Calculated properties

Be-doped AlSb (F-43m, 2.7×10²⁰ cm⁻³, 1.56% of Al sites substituted), periodic array of neutral dopants, at the undoped r2SCAN+rVV10 lattice, site symmetry -43m / r2SCAN (remark: not checked against measurements) / avg. NN bond length at the Be atom 2.490 Å / shift of Be away from its nominal lattice site 0.00 Å / mean nearest-neighbour distance at the substitution site in the pristine host 2.667 Å